With r2SCAN+rVV10, we obtain for the ligand transfer F* + HCl → Cl* + HF, which hands Cl to the added Hf atom (originally bonded to 6 F) on HfF4 (100) with one HfF4 unit added (1.52 nm² supercell) a length of the newly formed Cl-Hf bond in the product of 2.33 Å.